First-principles data

We ran DFT-HSE06 on Hf on Si's site next to P on Si's site in β-Si3N4 (space group P63/m) (charge 0, spin 1/2, about C1 symmetry, nucleus: Si with 4 N at 1.68 to 1.76 Å, 2.93 Å from the atom with the most spin) (remark: this charge is never the stable one) and found that its site spin magnetisation (Voronoi-cell integration) is 0.071 electrons, its atomic p spin population ρ_p (PAW sphere) is 0.007 electrons and its integrated d spin density inside the atomic PAW sphere is 0.013 electrons.